HSE06+D3 predicts that monoclinic CH4 (C2/c) (at 2 GPa) has a maximum distance from H to its first-shell neighbors of 1.087 Å and a (V − V_0)/V_0 of -21.02 %.